Relaxed structures from a DFT study of the gas-phase insertion SiH(N(CH3)2)3 + SiCl2 → CH3N(CH3)Si(N(CH3)2)(SiHCl2)N(CH3)CH3

They can include metastable forms and fragments. Learned potentials proposed many of the starting structures.

A free molecule (6 C, 2 Cl, 19 H, 3 N and 2 Si atoms, singlet), relaxed in ωB97X-D3(BJ):
32
pbc="F F F"
C -1.833 0.773 -1.727
H -1.234 0.111 -2.369
H -1.751 1.804 -2.123
H -2.891 0.462 -1.816
N -1.386 0.678 -0.352
C -2.136 1.519 0.566
H -2.093 2.586 0.275
H -1.727 1.434 1.584
H -3.199 1.219 0.601
Si 0.192 0.16 0.073
N 0.084 -0.742 1.519
C 1.276 -0.997 2.302
H 1.543 -2.071 2.305
H 1.149 -0.671 3.35
H 2.138 -0.45 1.886
C -1.102 -1.417 2.001
H -1.953 -1.2 1.341
H -0.961 -2.515 2.028
H -1.363 -1.09 3.025
N 0.975 -0.697 -1.187
C 1.663 -0.044 -2.281
H 1.861 1.013 -2.045
H 1.074 -0.061 -3.219
H 2.634 -0.53 -2.486
C 0.69 -2.1 -1.418
H 0.005 -2.254 -2.275
H 1.619 -2.661 -1.627
H 0.222 -2.541 -0.525
Si 1.501 2.049 0.519
H 2.979 1.974 0.42
Cl 0.928 3.554 -0.78
Cl 1.097 2.707 2.433

The reactants' complex (6 C, 2 Cl, 19 H, 3 N and 2 Si atoms, singlet), relaxed in ωB97X-D3(BJ):
32
pbc="F F F"
C 0.136 2.296 -1.228
H 1.109 2.659 -0.878
H 0.253 1.789 -2.198
H -0.535 3.156 -1.35
N -0.437 1.367 -0.223
C -1.773 0.92 -0.687
H -2.423 1.798 -0.814
H -1.693 0.378 -1.641
H -2.23 0.262 0.065
Si 0.704 -0.065 0.033
H 2.042 0.53 -0.108
N 0.474 -0.709 1.583
C 1.517 -0.607 2.595
H 1.187 0.028 3.435
H 1.775 -1.606 2.989
H 2.424 -0.153 2.173
C -0.756 -1.285 2.1
H -0.584 -2.313 2.468
H -1.533 -1.333 1.325
H -1.156 -0.675 2.929
N 0.453 -1.2 -1.218
C -0.264 -2.453 -1.081
H -1.283 -2.409 -1.513
H -0.347 -2.738 -0.025
H 0.281 -3.262 -1.599
C 0.842 -0.891 -2.582
H 1.542 -0.041 -2.602
H -0.02 -0.64 -3.23
H 1.361 -1.753 -3.038
Cl 1.291 2.794 1.82
Si -0.755 2.165 1.626
Cl -1.6 3.991 0.876
